Compound & Case & Method & Remark & Change in ionisation energy from the bare film (from the bulk band edge, mean of both faces) [eV] \\
\hline
free-standing (011) slab of polar orthorhombic (Pca21) Hf0.5Zr0.5O2 with 8 cation layers & polar axis c, Hf and Zr in alternate planes, with 2 H2O taken up on each face per 37 Å² cell & r2SCAN+rVV10 & not checked against measurements; the bare film is only metastable; it may have no barrier to the lower form; sensitive to the arrangement of H; only metastable & -0.38 \\